Calculated properties

hydroxylated m-HfO2(001) slab with 7.6 bridge-bonded OH per nm² of surface, C atom (in C9H17N2Zr; bonded to H, 2 C and Zr; one of 5 alike) of the adsorbed product of the step O-H* + ZrCp(NMe2)3 → O-Zr(C5H5)(NMe2)2* + HNMe2, at a coverage of 0.95/nm² / HSE06 ΔSCF on r2SCAN+rVV10 geometries (remark: not checked against measurements; the product may have lower forms) / core-level C 1s binding-energy shift relative to C bonded to H, 2 C and Zr in gaseous ZrCp(NMe2)3 -0.02 eV
α-cristobalite SiO2(101) surface with 4.9 single silanol groups per nm², C atom (in C9H23HfN3; bonded to 3 H and N; C-N 1.46 Å) of the adsorbed product of the step O-Hf(NEtMe)3* + H → O-Hf(NEtMe)2(NMeCHMe)* + H2 (earlier: Hf(NEtMe)4 binds at O-H and loses NEtMe as HNEtMe), at a coverage of 0.61/nm² / r2SCAN ΔSCF on r2SCAN+rVV10 geometries (remark: not checked against measurements; the product may have lower forms) / core-level C 1s binding-energy shift relative to C bonded to 3 H and N in gaseous Hf(NEtMe)4, a mean over 4 such atoms 0.40 eV / initial-state C 1s binding energy shift vs. C bonded to 3 H and N in gas-phase Hf(NEtMe)4, mean of 4 such atoms 0.84 eV / C 1s core-level shift, final-state (screening) term, referenced to the average over 4 C bound to 3 H and N in gaseous TEMAH -0.44 eV
bare (0001) face of beta-Si3N4, C atom (bonded to 3 H and N; one of 8 alike) of intact adsorbed Zr(NMe2)4, at a coverage of 0.67/nm² / HSE06 ΔSCF on r2SCAN+rVV10 geometries (remark: not checked against measurements; the surface is metastable, as it has a lower form; partly dissociated, with a bond stretched by over 18%) / C 1s core-level binding-energy shift relative to C bonded to 3 H and N in gaseous Zr(NMe2)4, averaged over 8 such atoms 0.36 eV